Q: What does HSE give for orthorhombic FeCoNiO4 [No. 74]?
A: The high-frequency dielectric constant is 5.76, the index of refraction is 2.40, the Δn is 0.185, the reflectivity below the band gap is 0.170 and the electronic polarisability is 10.1 Å³ per formula unit.

Q: What does HSE give for monoclinic IrNa2Rb2O4 [No. 14]?
A: The high-frequency dielectric constant is 3.34, the index of refraction is 1.83, the Δn is 0.137, the reflectivity below the band gap is 0.085 and the electronic polarisability is 15.9 Å³ per formula unit.

Task: estimate the HSE result for triclinic Ag(C2H6N2S)(CN) [No. 2].
Answer: high-frequency dielectric constant 3.06, index of refraction 1.75, Δn 0.258, reflectivity below the band gap 0.074 and electronic polarisability 15.1 Å³ per formula unit

Q: What does r²SCAN give for rhombohedral ErNaO2 [No. 166]?
A: The high-frequency dielectric constant is 3.34, the ε_ion is 9.89, the index of refraction is 1.83, the Δn is 0.191, the reflectivity below the band gap is 0.086 and the electronic polarisability is 5.59 Å³ per formula unit.

Task: estimate the r2SCAN+U+rVV10 and HSE06 result for Mn(SO4)2 [C2/m].
Answer: high-frequency dielectric constant 3.41, ε_ion 3.59, index of refraction 1.85, Δn 0.641, reflectivity below the band gap 0.088 and electronic polarisability 14.4 Å³ per formula unit

Q: What does r2SCAN and HSE06 give for monoclinic Cu2UO10P2 [No. 12]?
A: The high-frequency dielectric constant is 3.14, the ε_ion is 4.07, the index of refraction is 1.77, the Δn is 0.099, the reflectivity below the band gap is 0.078 and the electronic polarisability is 19.5 Å³ per formula unit.

Task: estimate the HSE result for wadeite-type K2Si4O9.
Answer: high-frequency dielectric constant 2.57, index of refraction 1.60, Δn 0.010, reflectivity below the band gap 0.054 and electronic polarisability 14.8 Å³ per formula unit
When K2Si4O9 (amorphous) is measured, the refractive index is 1.495 (at 589 nm).

Q: What does HSE give for melilite-type V2CoK2O7?
A: The high-frequency dielectric constant is 2.98, the index of refraction is 1.73, the Δn is 0.188, the reflectivity below the band gap is 0.071 and the electronic polarisability is 18.9 Å³ per formula unit.

Q: What does HSE give for tetragonal CoBiSr2O6 [No. 87]?
A: The high-frequency dielectric constant is 5.45, the index of refraction is 2.33, the Δn is 0.187, the reflectivity below the band gap is 0.160 and the electronic polarisability is 18.8 Å³ per formula unit.

Task: estimate the HSE result for hexagonal Zn3Ba4F14 [No. 189].
Answer: high-frequency dielectric constant 2.32, index of refraction 1.52, Δn 0.000, reflectivity below the band gap 0.043 and electronic polarisability 23.6 Å³ per formula unit

Q: What does r²SCAN give for AgRhSnS4 [Imma]?
A: The high-frequency dielectric constant is 9.88, the ε_ion is 3.20, the index of refraction is 3.14, the Δn is 0.105, the reflectivity below the band gap is 0.268 and the electronic polarisability is 25.4 Å³ per formula unit.

Q: What does r2SCAN and HSE06 give for KGdPdO3 [C2/m]?
A: The high-frequency dielectric constant is 4.42, the ε_ion is 8.67, the index of refraction is 2.10, the Δn is 0.347, the reflectivity below the band gap is 0.126 and the electronic polarisability is 11.5 Å³ per formula unit.

Task: estimate the r²SCAN result for monoclinic KH4C2PO6 [No. 4].
Answer: high-frequency dielectric constant 2.31, ε_ion 2.61, index of refraction 1.52, Δn 0.059, reflectivity below the band gap 0.043 and electronic polarisability 11.1 Å³ per formula unit

Q: What does HSE give for hexagonal ZnNa6S4 [No. 186]?
A: The high-frequency dielectric constant is 3.56, the index of refraction is 1.89, the Δn is 0.018, the reflectivity below the band gap is 0.094 and the electronic polarisability is 25.8 Å³ per formula unit.

Task: estimate the r²SCAN result for tetragonal GaNi2Zr2Sb [No. 122].
Answer: high-frequency dielectric constant 19.8, ε_ion 5.50, index of refraction 4.45, Δn 0.008, reflectivity below the band gap 0.401 and electronic polarisability 22.2 Å³ per formula unit

Q: What does r2SCAN+U and HSE06 give for BiMg2FeO6 [R3]?
A: The high-frequency dielectric constant is 4.77, the ε_ion is 9.89, the index of refraction is 2.18, the Δn is 0.003, the reflectivity below the band gap is 0.138 and the electronic polarisability is 14.8 Å³ per formula unit.

Q: What does r2SCAN and r2SCAN+rVV10 give for Ga4Sb3As [I-42m]?
A: The high-frequency dielectric constant is 14.5, the ε_ion is 1.38, the index of refraction is 3.81, the Δn is 0.015, the reflectivity below the band gap is 0.342 and the electronic polarisability is 42.0 Å³ per formula unit.
Experiment gives GaAs0.25Sb0.75 (alloy) an electronic permittivity of 12.1 (film, 77 K, spectral thermal emittance).

Q: What does r2SCAN+rVV10 and HSE06 give for RuC4O4F6 [P-1]?
A: The high-frequency dielectric constant is 2.39, the ε_ion is 0.56, the index of refraction is 1.54, the Δn is 0.110, the reflectivity below the band gap is 0.046 and the electronic polarisability is 13.8 Å³ per formula unit.

Q: What does HSE give for tetragonal CuBiBa2O6 [No. 139]?
A: The high-frequency dielectric constant is 7.95, the index of refraction is 2.82, the Δn is 0.395, the reflectivity below the band gap is 0.227 and the electronic polarisability is 23.7 Å³ per formula unit.

Q: What does r2SCAN+U and HSE06 give for monoclinic MoCaO3 [No. 14]?
A: The high-frequency dielectric constant is 7.06, the ε_ion is 16.0, the index of refraction is 2.66, the Δn is 0.524, the reflectivity below the band gap is 0.205 and the electronic polarisability is 9.58 Å³ per formula unit.

Task: estimate the HSE result for trigonal FeCu2F9 [No. 164].
Answer: high-frequency dielectric constant 3.72, index of refraction 1.93, Δn 0.010, reflectivity below the band gap 0.101 and electronic polarisability 18.2 Å³ per formula unit

Task: estimate the HSE result for monoclinic YbO2H.
Answer: high-frequency dielectric constant 3.42, index of refraction 1.85, Δn 0.061, reflectivity below the band gap 0.089 and electronic polarisability 4.46 Å³ per formula unit

Q: What does HSE give for tetragonal MnK3H5 [No. 140]?
A: The high-frequency dielectric constant is 2.84, the index of refraction is 1.69, the Δn is 0.011, the reflectivity below the band gap is 0.065 and the electronic polarisability is 15.0 Å³ per formula unit.

Task: estimate the HSE result for monoclinic PdSiTe3 [No. 12].
Answer: high-frequency dielectric constant 10.2, index of refraction 3.20, Δn 0.867, reflectivity below the band gap 0.274 and electronic polarisability 26.8 Å³ per formula unit

Q: What does HSE give for cubic RuErBa2O6 [No. 225]?
A: The high-frequency dielectric constant is 5.03, the index of refraction is 2.24, the Δn is 0.000, the reflectivity below the band gap is 0.147 and the electronic polarisability is 19.6 Å³ per formula unit.

Q: What does r2SCAN and HSE06 give for hexagonal perovskite Ru2MgBa3O9?
A: The high-frequency dielectric constant is 4.82, the ε_ion is 13.0, the index of refraction is 2.20, the Δn is 0.198, the reflectivity below the band gap is 0.140 and the electronic polarisability is 27.3 Å³ per formula unit.

Task: estimate the HSE result for trigonal TiZr2Ba3O9 [No. 164].
Answer: high-frequency dielectric constant 4.57, index of refraction 2.14, Δn 0.002, reflectivity below the band gap 0.132 and electronic polarisability 27.5 Å³ per formula unit

Q: What does HSE give for rhombohedral RuGaF6 [No. 148]?
A: The high-frequency dielectric constant is 2.59, the index of refraction is 1.61, the Δn is 0.017, the reflectivity below the band gap is 0.054 and the electronic polarisability is 7.85 Å³ per formula unit.

Task: estimate the r2SCAN and r2SCAN+rVV10 result for trigonal MgSb4Te7 [No. 164].
Answer: high-frequency dielectric constant 27.2, ε_ion 77.1, index of refraction 5.21, Δn 1.261, reflectivity below the band gap 0.460 and electronic polarisability 81.8 Å³ per formula unit

Q: What does HSE give for Ge2SiSe6 [C2/c]?
A: The high-frequency dielectric constant is 6.57, the index of refraction is 2.56, the Δn is 0.122, the reflectivity below the band gap is 0.192 and the electronic polarisability is 37.2 Å³ per formula unit.

Task: estimate the r²SCAN result for KHTeOF4 [P21].
Answer: high-frequency dielectric constant 2.24, ε_ion 3.81, index of refraction 1.50, Δn 0.062, reflectivity below the band gap 0.040 and electronic polarisability 8.63 Å³ per formula unit

Q: What does r²SCAN give for monoclinic Cr2GaKO8 [No. 12]?
A: The high-frequency dielectric constant is 3.30, the ε_ion is 4.39, the index of refraction is 1.82, the Δn is 0.154, the reflectivity below the band gap is 0.084 and the electronic polarisability is 18.4 Å³ per formula unit.